Simulation summary

## wurtzite MgSe
B1WC results
theoretical bandgap energy: 3.60 eV
measured: MgSe (zinc blende, F-43m): band gap 4.05 eV (300 K)

## KTiO3 (C2/m)
LDA+U results
theoretical bandgap energy: 2.10 eV